First-principles data

| Compound | Symmetry | System | Method | Remark | Result |
|---|---|---|---|---|---|
| Hf5ZrC4N2 | No. 12 | - | DFT-r2SCAN | - | electronic DOS in a window of about ±0.4 eV centered on the Fermi energy 0.153 states/eV per atom |
| Sc3Zr3MnSb2 | No. 189 | - | vdW-DF2 | doubtful: the result may owe much to the strain of another method's geometry | net magnetization 0.00 Bohr magnetons per atom |
| Hf2Zr2C2SeS | No. 187 | P-6m2 order with 37% unlike pairs | r2SCAN-L | - | electronic DOS in a window of about ±0.4 eV centered on the Fermi energy 0.224 states/eV per atom |
| Sr2MgAl7 | No. 115 | - | MACE-MPA-0 (machine-learned potential) | - | elastic constant C44 30.68 GPa; Poisson's ratio (Voigt–Reuss–Hill average) 0.259; polycrystalline longitudinal sound velocity 5.636 km/s; polycrystalline transverse sound velocity 3.216 km/s; Debye temperature Θ_D from the average sound velocity 375.5 K |